DFT results

Calculations on SnHgCu2Te2Se2 (#42) with r2SCAN+rVV10 yield a volume per atom of 27.0 Å³/atom.
Calculations on Cu$_{2}$SiSe$_{3}$ (No. 44) with r2SCAN+rVV10 yield a volume per atom of 20.4 Å³/atom.